With r2SCAN with HSE06 band edges, we obtain for the Cu/GaP(110) contact (remark: this method failed a lab check: a barrier's change between two contacts on one III–V crystal; this method failed a lab check: a barrier's change between two nitrides or other such compounds on Si or Ge) an n-type Schottky barrier of 1.23 eV and a p-type Schottky barrier of 0.999 eV. In the lab, Cu on GaP shows a Schottky barrier for electrons of 1.2 eV (300 K, n-type). With r2SCAN+rVV10 with HSE06 band edges, we obtain for a B2 PrMg(110)/cubic Dy<sub>2</sub>O<sub>3</sub>(110) stack (remark: this method failed a lab check: a barrier's change between two metals on one substrate; 4f levels left out) an n-type Schottky barrier of 0.886 eV and a p-type Schottky barrier of 4.61 eV. Calculations on a pyrite-type PdAs<sub>2</sub>(100)/stannite Ag<sub>2</sub>ZnSnS<sub>4</sub>(001) stack with r2SCAN+rVV10 with HSE06 band edges (remark: this method failed a lab check: a barrier's change between two metals on one substrate) yield an n-type Schottky barrier of 0.854 eV and a p-type Schottky barrier of 0.471 eV. With r2SCAN+rVV10 with HSE06 band edges, we obtain for P42/mnm CrO2(101) on P-3c1 Mg4Ta2O9(0001) (remark: this method failed a lab check: a barrier's change between two metals on one substrate) an n-type Schottky barrier of 4.99 eV and a p-type Schottky barrier of 0.898 eV. Calculations on an orthorhombic Cu<sub>3</sub>Ge(001)/rhombohedral KBrO<sub>3</sub>(11-20) stack with r2SCAN+rVV10 with HSE06 band edges (remark: this method failed a lab check: a barrier's change between two metals on one substrate) yield an n-type Schottky barrier of 1.29 eV and a p-type Schottky barrier of 3.49 eV. Calculations on a hexagonal WC(10-10)/monoclinic MgMoO<sub>4</sub>(110) stack with r2SCAN+rVV10 with HSE06 band edges (remark: this method failed a lab check: a barrier's change between two metals on one substrate) yield an n-type Schottky barrier of 2.67 eV and a p-type Schottky barrier of 2.45 eV. With r2SCAN+rVV10 with HSE06 band edges, we obtain for the Ti<sub>3</sub>C<sub>2</sub>Cl<sub>2</sub>–ML SnSe interface (remark: this method failed a lab check: a barrier's change between two contacts, against spectra) an n-type Schottky barrier of 1.27 eV and a p-type Schottky barrier of 0.275 eV. With r2SCAN+rVV10 with HSE06 band edges, we obtain for an orthorhombic HfSi(210)/anti-Ruddlesden-Popper Ca<sub>4</sub>P<sub>2</sub>O(001) stack (remark: this method failed a lab check: a barrier's change between two metals on one substrate) an n-type Schottky barrier of 0.537 eV and a p-type Schottky barrier of 1.50 eV. With r2SCAN+rVV10 with HSE06 band edges, we obtain for a fcc Au(111)/monoclinic MgGeO<sub>3</sub>(110) stack (remark: this method failed a lab check: a barrier's change between two metals on one substrate) an n-type Schottky barrier of 1.18 eV and a p-type Schottky barrier of 3.40 eV. With r2SCAN+rVV10 with HSE06 band edges, we obtain for R-3m PdCoO2(01-12) on Fm-3m CaO(100), fit 2 (remark: this method failed a lab check: a barrier's change between two metals on one substrate) an n-type Schottky barrier of 3.60 eV and a p-type Schottky barrier of 1.72 eV. Calculations on Im-3m Ta(100) on Pnma Sr3SiO(010) with r2SCAN+rVV10 with HSE06 band edges (remark: this method failed a lab check: a barrier's change between two metals on one substrate) yield an n-type Schottky barrier of 0.619 eV and a p-type Schottky barrier of 0.0644 eV. With r2SCAN+rVV10 with HSE06 band edges, we obtain for the TaN(100)–ML SnO interface (remark: the sheet didn't stay whole; this method failed a lab check: a barrier's change between two contacts, against spectra) an n-type Schottky barrier of 1.81 eV and a p-type Schottky barrier of 2.18 eV.